DFT results

With r²SCAN+rVV10, we obtain for ZnInGaTeSe3 [P1] an elastic constant (C45) of -1.0 GPa, an elastic constant (C46) of 0.6 GPa and an elastic constant (C56) of 0.5 GPa.